DFT results

## reaction NiCp(NO)(g) + 22/5 O2(g) → Ni(s) + 4 CO2(g) + CO(g) + 17/10 H2(g) + 1/2 N2(g) + 4/5 H2O(g)
optB88-vdW//rev-vdW-DF2 results
remark: this method missed its lab check, putting depositions too far uphill
electronic reaction energy: -19.22 eV
reaction free energy with each gas at 1 bar (200 °C): -21.02 eV
reaction free energy with each gas at 1 bar (300 °C): -21.34 eV
reaction free energy with each gas at 1 bar (400 °C): -21.67 eV

## the reaction Ru(dmpd)2(g) + H2(g) → Ru(s) + 2 Hdmpd(g), Hdmpd: 2,4-dimethyl-1,3-pentadiene, dmpd: 2,4-dimethylpentadienyl
rev-vdW-DF2 results
remark: this method missed its lab check, putting depositions too far uphill
electronic reaction energy: -1.22 eV
reaction free energy with each gas at 1 bar (200 °C): -1.63 eV
reaction free energy with each gas at 1 bar (300 °C): -1.75 eV
reaction free energy with each gas at 1 bar (400 °C): -1.87 eV

## the reaction W(CH3)6(g) + 3 CH3CH2OH(g) → W(s) + 3 CH3CHO(g) + 6 CH4(g)
RPBE//rev-vdW-DF2 results
remark: this method missed its lab check, putting depositions too far uphill
electronic reaction energy: -5.49 eV
reaction free energy with each gas at 1 bar (200 °C): -9.06 eV
reaction free energy with each gas at 1 bar (300 °C): -9.72 eV
reaction free energy with each gas at 1 bar (400 °C): -10.37 eV

## reaction 2 ZrCp2Cl2(g) + 6 H2(g) + 2 SiH4(g) → ZrSi2(s) + ZrCl4(g) + 10 C2H4(g)
r²SCAN+rVV10//rev-vdW-DF2 results
remark: this method missed its lab check, putting depositions too far uphill
electronic reaction energy: 2.68 eV
reaction free energy with each gas at 1 bar (200 °C): 1.70 eV
reaction free energy with each gas at 1 bar (300 °C): 1.26 eV
reaction free energy with each gas at 1 bar (400 °C): 0.85 eV

## reaction MoO2(acac)2(g) + 3 HCOOH(g) → Mo(s) + 2 CH2CCHC(CH2)OH(g) + 3 CO2(g) + 4 H2O(g), acac: acetylacetonate
rev-vdW-DF2 results
remark: this method missed its lab check, putting depositions too far uphill
electronic reaction energy: 5.29 eV
reaction free energy with each gas at 1 bar (200 °C): 1.41 eV
reaction free energy with each gas at 1 bar (300 °C): 0.67 eV
reaction free energy with each gas at 1 bar (400 °C): -0.08 eV

## reaction Rh(C2H4)2(acac)(g) + 47/6 O3(g) → Rh(s) + 9 CO2(g) + 15/2 H2O(g), acac: acetylacetonate
rev-vdW-DF2 results
remark: this method missed its lab check, putting depositions too far uphill
electronic reaction energy: -59.52 eV
reaction free energy with each gas at 1 bar (200 °C): -64.26 eV
reaction free energy with each gas at 1 bar (300 °C): -65.31 eV
reaction free energy with each gas at 1 bar (400 °C): -66.33 eV

## reaction Co(tmeda)Cl2(g) + 2 AlH3(N(CH3)3)(g) → Co(s) + 2 AlCl(g) + CH3N(CH3)CHCHN(CH3)CH3(g) + 2 N(CH3)3(g) + 4 H2(g), tmeda: tetramethylethylenediamine
rev-vdW-DF2 results
remark: this method missed its lab check, putting depositions too far uphill
electronic reaction energy: 2.46 eV
reaction free energy with each gas at 1 bar (200 °C): -1.89 eV
reaction free energy with each gas at 1 bar (300 °C): -2.69 eV
reaction free energy with each gas at 1 bar (400 °C): -3.50 eV

## reaction Zr(N(CH3)2)3Cp(g) + 4 Al(C2H5)3(g) → ZrAl3(s) + Al(C2H5)2Cp(g) + 3 CH3NCH2(g) + 10 C2H4(g) + 13/2 H2(g)
optB88-vdW//rev-vdW-DF2 results
remark: this method missed its lab check, putting depositions too far uphill
electronic reaction energy: 13.13 eV
reaction free energy with each gas at 1 bar (200 °C): 1.55 eV
reaction free energy with each gas at 1 bar (300 °C): -0.47 eV
reaction free energy with each gas at 1 bar (400 °C): -2.48 eV